DFT results

formula, space group, system, theory, remark, result
4H-carborundum, -, "silicon–oxygen complex (Si_{C}–Oᵢ), on the quasi-cubic site of C, net spin 0 μB at charge +2 and 1 μB at charge +1, in a metastable form at charge +2", DD-r²SCAN, one charge is never the lowest (negative U); such values missed their lab check, "lattice relaxation energy in charge state +2, starting from the relaxed structure of charge state +1 1.31 eV; dimensionless Huang–Rhys coupling constant S for the defect relaxing in charge state +2 from its charge +1 geometry 31; ħΩ (charge +2, +2/+1 configuration coordinate) 41 meV; lattice relaxation energy in charge state +1, starting from the relaxed structure of charge state +2 1.18 eV; dimensionless Huang–Rhys coupling constant S for the defect relaxing in charge state +1 from its charge +2 geometry 29; ħΩ (charge +1, +2/+1 configuration coordinate) 39 meV"
monoclinic ZrO2, P21/c, "Sr on Zr's site, net spin 1 μB at charge -1 and 0 μB at charge -2", DFT (r2SCAN), one charge is never the lowest (negative U); from an extrapolated curve; such values missed their lab check, "lattice relaxation energy in charge state -1, starting from the relaxed structure of charge state -2 0.96 eV; dimensionless Huang–Rhys coupling constant S for the defect relaxing in charge state -1 from its charge -2 geometry 25"
zinc blende SiGe, "F-43m, no. 216", "boron–vacancy complex (B_{Ge}–V_{Ge}), an ordered alloy, net spin 0 μB at charge -1 and 1 μB at charge -2, in a metastable form at charge -1", hybrid DFT (HSE06), the same atoms are lower as another defect; the spin is unsure; the pair isn't bound at some charges; such values missed their lab check, "lattice relaxation energy in charge state -1, starting from the relaxed structure of charge state -2 0.19 eV; dimensionless Huang–Rhys coupling constant S for the defect relaxing in charge state -1 from its charge -2 geometry 8.2; ħΩ (charge -1, -1/-2 configuration coordinate) 23 meV; lattice relaxation energy in charge state -2, starting from the relaxed structure of charge state -1 0.16 eV; dimensionless Huang–Rhys coupling constant S for the defect relaxing in charge state -2 from its charge -1 geometry 7.0; ħΩ (charge -2, -1/-2 configuration coordinate) 23 meV"
quartz (silicon(IV) oxide), "P3₂21, no. 154", "zirconium–hydrogen complex (Zr_{Si}–Hᵢ), net spin 0 μB at charge +1 and 1 μB at charge 0", hybrid DFT (HSE06), one charge is never the lowest (negative U); such values missed their lab check, "lattice relaxation energy in charge state +1, starting from the relaxed structure of charge state 0 1.40 eV; dimensionless Huang–Rhys coupling constant S for the defect relaxing in charge state +1 from its charge 0 geometry 47; ħΩ (charge +1, +1/0 configuration coordinate) 24 meV; lattice relaxation energy in charge state 0, starting from the relaxed structure of charge state +1 1.39 eV; dimensionless Huang–Rhys coupling constant S for the defect relaxing in charge state 0 from its charge +1 geometry 44; ħΩ (charge 0, +1/0 configuration coordinate) 26 meV"
α-quartz germanium(IV) oxide, -, "fluorine-on-oxygen substitution (F_{O}), net spin 1 μB at charge 0 and 0 μB at charge -1, in a metastable form at charge 0", HISS, one charge is never the lowest (negative U); it has rearranged away from the named sites; such values missed their lab check, "lattice relaxation energy in charge state 0, starting from the relaxed structure of charge state -1 2.63 eV; lattice relaxation energy in charge state -1, starting from the relaxed structure of charge state 0 2.57 eV"